First-principles data

At the PET-OMat-S (machine-learned potential) level, SrPb2I2Br4 [Pm] (remark: doubtful: it includes the strain energy of another functional's geometry) shows an enthalpy of mixing ΔH_mix from the R3̄m end members SrPb₂Br₆ and SrPb₂I₆ of 11.71 meV/atom.